Calculated properties

| compound | space group | theory | remark | E_f [eV atom⁻¹] |
|---|---|---|---|---|
| hexagonal Ti4ZnPbC2 | #187 | MS2 | doubtful: it includes the strain energy of another functional's geometry | -0.59 |